{"compound": "LaO2Rb", "space_group": "R-3m", "system": "at T = 600 K", "method": "r2SCAN", "median free path of the heat carriers [nm]": 4.3, "median phonon group velocity (heat-carrying modes) [km/s]": 2.4, "τ_median of heat-conducting phonons [ps]": 2.2}